Calculated properties

Q: What does rev-vdW-DF2 give for Al(N(CH3)2)3 adsorbed on Al-terminated θ-CuAl2(001) precovered with 6.6 I per nm² (1.83 nm² cell) (remark: this method missed its lab check on clean surfaces; it binds differently on the clean surface)?
A: The weakening of adsorption relative to the clean surface (positive if weaker) is 1.94 eV.

Q: What does DD-r2SCAN give for F on O's site next to Mg on Al's site in θ-Al2O3 (C2/m) (in its lowest form at each charge) (remark: its two charges lie on unlike sites or axes; not checked against measurements)?
A: The trap level Et − Ev (0/-2) is 7.79 eV, the pressure coefficient of the (0/-2) charge transition level with respect to the valence band edge is 14 meV/GPa and the pressure coefficient of the (0/-2) transition level relative to the conduction band, as depth below the CBM is 31 meV/GPa.

Task: estimate the rev-vdW-DF2 result for an ordered monolayer of the amine C10H6F17N (R-NH2 → RNH2*, R = 1H,1H,2H,2H-perfluorodecyl) on clean Re(0001) (3.81 molecules per nm², 1 per cell).
Answer: n(gauche) for the tail bonds 0 per cell, average number of bonds between adsorbate and surface, Nb 1 per molecule and N(molecule)–Re(surface) bond length 2.30 Å

Q: What does transition-state theory on r2SCAN+rVV10 give for the reaction Ge-Se + HF → Ge-F + H-Se of one molecule with one Ge-Se bond in amorphous GeSe2 (at one 2.56 Å bond picked for a low transition state, with the attacked Ge bonded to 2 Se, and the leaving Se to 2 Ge at an angle of 111° to the bond) (remark: not checked against measurements; a learned potential made the glass; other bonds change too; no tunnelling or back reaction)?
A: The base-10 logarithm of the ZPE-inclusive rate prefactor in s⁻¹ at 25 °C is 12.6, the base-10 logarithm of the unimolecular rate constant in s⁻¹ for reaction of the pre-reactive complex at 400 °C is 8.8, the log10 per-bond rate (s⁻¹, equilibrated with 1 bar of gas, 400 °C) is 2.8, the base-10 logarithm of the ZPE-inclusive rate prefactor in s⁻¹ at 400 °C is 12.5, the base-10 logarithm of the unimolecular rate constant in s⁻¹ for reaction of the pre-reactive complex at 900 °C is 10.3 and the log10 per-bond rate (s⁻¹, equilibrated with 1 bar of gas, 900 °C) is 4.1.

Task: estimate the r2SCAN meta-GGA result for an added Co atom in a-Nb2O5 (charge 0, mean over cells' lowest sites) (remark: this method missed its lab check; a learned potential made the glass; charge or spin leaves the guest in some cells).
Answer: shortest interatomic distance from Co 1.97 Å

Task: estimate the ωB97M-V//ωB97X-D3(BJ) result for the gas-phase reaction Sn(CH3O)2Cl2 + CH3OH → Sn(CH3O)3Cl + HCl.
Answer: H(products) − H(reactants) at 298 K 57.8 kJ/mol, ΔG_rxn (100 °C, 1 bar) 64.1 kJ/mol, ΔG_rxn (200 °C, 1 bar) 66.1 kJ/mol, ΔG_rxn (300 °C, 1 bar) 68.0 kJ/mol and ΔG_rxn (400 °C, 1 bar) 69.9 kJ/mol

Task: estimate the binary-encounter-Bethe (BEB) theory on G0W0 levels//ωB97X-D3(BJ) result for gaseous Zn(SMe) (name: (methanethiolato)zinc) (remark: not checked against measurements).
Answer: electron-impact ionization rate constant (Maxwellian EEDF, Te = 2 eV) 7.6e-16 m³/s, electron-impact ionization rate constant (Maxwellian EEDF, Te = 3 eV) 4.5e-15 m³/s, electron-impact ionization rate constant (Maxwellian EEDF, Te = 5 eV) 2.2e-14 m³/s and electron-impact ionization rate constant (Maxwellian EEDF, Te = 10 eV) 9.3e-14 m³/s

Q: What does DFT (PBEsol) give for a cluster of 6 Re atoms on the clean β-Mo2N(001) surface (lowest flat-lying form)?
A: The minimum Re-Re interatomic distance in the cluster is 2.39 Å, the shortest distance to a surface N atom is 1.96 Å, the Q_Bader of the cluster is -0.34 e, the net spin magnetization of the cluster by Hirshfeld partitioning is 0.0 μ_B and the cluster–support adhesion energy, E_adh (gas-phase cluster fixed in the adsorbed geometry as reference, positive for binding) is 19.59 eV.

Task: estimate the binary-encounter-Bethe (BEB) theory on G0W0 levels//ωB97X-D3(BJ) result for gaseous PbMe (name: methyllead) (remark: not checked against measurements; too low, as an outer core shell is left out).
Answer: incident electron energy at maximum ionization cross section 51 eV

Task: estimate the transition-state theory on PBEsol result for a lone Mn ad-atom on Rh(111) (remark: the same calculation in r2SCAN+rVV10 missed its lab check on barriers).
Answer: rate constant k_hop(25 °C) per path, easiest direction 9.4e+09 s⁻¹, rate constant k_hop(100 °C) per path, easiest direction 2.8e+10 s⁻¹ and rate constant k_hop(250 °C) per path, easiest direction 9.8e+10 s⁻¹

Q: What does RPBE//r2SCAN+rVV10 give for the reaction O(surface) + 1/2 S2(g) → S(surface) + 1/2 O2(g) on initially bare tetragonal SrTiO3(001), TiO2-ended, after replacing 5.0 O per nm² by S (1.21 nm² cell) (remark: not checked against measurements; a rebuilt layer, which a real surface needn't reach)?
A: The mean reaction energy between zero coverage and this coverage is 1.41 eV.

Q: What does PBEsol on r2SCAN geometries give for an added Ti atom in a-Si4O5N2 (charge +1, Fermi level at mid-gap, mean over cells' lowest sites) (remark: not checked against measurements; a learned potential made the glass)?
A: The dissolution energy relative to bulk Ti is 0.88 eV and the solution energy relative to a free titanium atom is -4.94 eV.